Calculated properties

FeSi2 in P4/mmm, -1.6% biaxial strain in the (001) plane by HISS -> mean density of states in a window of roughly ±0.2 eV centred on E_F 0.203 states/eV per atom, average v_F 3.752 10⁵ m/s, elastic strain energy 9.853 meV per atom, mean biaxial stress (tension positive) -8.652 GPa
cubic Co-Sn compound CoSn2 in Fm-3m, No. 225, biaxially strained by -0.5% in the (001) plane by r²SCAN -> mean density of states in a window of roughly ±0.2 eV centred on E_F 0.552 states/eV per atom, average v_F 5.943 10⁵ m/s, elastic strain energy 0.585 meV per atom, mean biaxial stress (tension positive) -0.978 GPa
orthorhombic indium bromide InBr in Cmcm, No. 63 by r²SCAN -> minimum optical phonon frequency ω_min at the Γ point (imaginary modes negative) 19.13 1/cm
monoclinic Ag-In compound Ag4In in C2/m, No. 12 by HSE06 -> mean density of states in a window of roughly ±0.2 eV centred on E_F 0.246 states/eV per atom
trigonal beryllium zinc selenide BeZn5Se6 in P3m1, No. 156 by PBE0 -> calculated smallest direct gap 3.386 eV
TaPd in P4/nmm by HSE06 -> mean density of states in a window of roughly ±0.2 eV centred on E_F 0.336 states/eV per atom, average v_F 7.212 10⁵ m/s
tetragonal magnesium gallium selenide MgGa2Se4 in P-42m, No. 111 by WC -> E_f -0.77 eV per atom
rhombohedral beryllium zinc selenide BeZnSe2 in R3m, No. 160 by PBEsol (remark: doubtful: it relaxed to a cell whose proportions differ from the given one's by over 8%) -> highest Gamma-point phonon wavenumber of the calculated cell 513.4 1/cm